monoclinic niobium ditelluride, (010) slab, 7.3 Å film | r²SCAN | workfunction 4.99 eV
Heusler AuAgZn2, (110) slab, 4.4 Å film | r²SCAN+rVV10 | workfunction 4.50 eV
GeTe (germanium telluride), point defect Sb_Ge in a sheet, 12.5% Sb | PBE | workfunction 3.59 eV
IrCo2Ni, (100) film, about 10 Å thick ({100} on the underlying tetragonal axes), with Pt for the outermost Co | r²SCAN (remark: doubtful) | workfunction 4.91 eV
FeB-type titanium monoboride, (001) slab, 4.6 Å film | PBE | workfunction 3.84 eV
Fe3Co2Ni [Cmmm], (010) slab, 17.5 Å film | PBE | workfunction 4.70 eV
NbWCN [Cm], (010) slab, 4.4 Å film | LDA | workfunction 4.37 eV
CoNiGeSi [Pmm2], (110) surface, 4.4 Å film | r²SCAN | workfunction 4.88 eV